Pb₄S₄Se₃Sn₄Te in No. 8 | N12 (remark: doubtful: the cells may differ in a second way, such as a distortion that only some of them made, so their differences needn't come from the stated change) | volume: 28 Å³/atom